Simulation summary

## Sr6S5Se [C2/m], Sc substituting for Sr (site 1 of 2), 1 in 24
SevenNet-l3i5 (machine-learned potential) results
substitution energy: 0.84 eV

## C7GeSi7Sn [R3m, rhombohedral]
DFT (r2SCAN) results
cell parameter a: 3.195 Å
c: 65.12 Å

## TaMoO4 [I41md]
PET-OMat-S (machine-learned potential) results
remark: doubtful: it relaxed to a cell whose proportions differ from the given one's by over 8%
lowest zone-centre optic mode frequency (negative when imaginary): 103.9 cm^-1

## KAcSeTe [R3m], neutral Se-on-Te antisite, 28-atom cell, from the pure elements
SCAN results
remark: doubtful: it includes the strain energy of another functional's geometry
formation enthalpy: -0.69 eV

## NbO4V [Pmma, orthorhombic], neutral vanadium self-interstitial, simulation box of 24 atoms
DFT-PBEsol results
DOS within ~0.4 eV of E_F: 0.515 states/eV per atom
electron spin polarization in an energy window around E_F: 48.62 %
net μ_spin per cell: 8.995 μ_B
highest spin moment of any atom: 2.263 μ_B

## Ge3SeSn2Te4 [Imm2, orthorhombic], (100) slab, thickness t = 6.3 Å
hybrid DFT (HSE06) results
CBM depth below vacuum: 4.46 eV

## Ag7Pd5 [C2/m, monoclinic], (100) slab, thickness t = 19.3 Å
WC results
remark: doubtful: it includes the strain energy of another functional's geometry
surface energy γ: 1.46 J/m²

## Ag3Ni2O6Pt [C2/m, monoclinic], neutral Ni on the Ag site (site 1 of 2), simulation box of 36 atoms
r2SCAN+rVV10 results
DOS within ~0.4 eV of E_F: 0.324 states/eV per atom
electron spin polarization in an energy window around E_F: 60.19 %
net μ_spin per cell: 11.14 μ_B
highest spin moment of any atom: 1.494 μ_B

## CaNi4O8 [R-3m], Si substituting for Ni (site 2 of 2), 1 in 8
BEEF-vdW results
substitution energy: -5.47 eV

## L12 MnPt3, Co-on-Mn substitution, 1 out of 8
optB88-vdW results
remark: doubtful
DOS within ~0.4 eV of E_F: 0.908 states/eV per atom

## Ni4Ru [I4/m, tetragonal], (110) slab, thickness t = 7.9 Å
hybrid DFT (HSE06) results
DOS within ~0.2 eV of E_F: 0.646 states/eV per atom

## YCu4P2 [P42/mnm], (001) surface, 3.7 Å film
HISS results
calculated band gap: 0.00 eV

## α-PbO2-type manganese difluoride, Al-on-Mn substitution, 1 out of 8
DFT-PBEsol results
remark: doubtful: the moment doesn't fit the electron count, so bands are partly filled on this k-mesh
net μ_spin per cell: 4.469 μ_B
highest spin moment of any atom: 4.281 μ_B

## WZr5 [P-1, triclinic]
hybrid DFT (HSE06) results
atomic volume: 22.0 Å^3/atom

## rhombohedral molybdenum diboride, S-on-B substitution (site 2 of 2), 1 out of 16
DFT (r2SCAN) results
cell parameter a: 3.048 Å
c: 21.11 Å
average distance from the dopant site to its 3 nearest neighbors: 1.893 Å
relative change in volume per atom: 3.489 %

## Ti6SnSb2, (10-10) film, about 12 Å thick (on the ordered crystal's own axes), with Hf for the outermost Ti
DFT (r2SCAN) results
remark: doubtful: the cells may be in different spin or electronic states, so their differences needn't come from the stated change
magnetization M: 0.25 μB/atom